Simulation summary

At the mBEEF level, TiMo$_{2}$NbSe$_{8}$ (#25) shows an average DOS within approximately ±0.4 eV of the Fermi level of 0.520 states/eV per atom. According to hybrid DFT (HSE06), IrAsTe (Pca21) has a mean atomic volume of 19.6 Å^3/atom.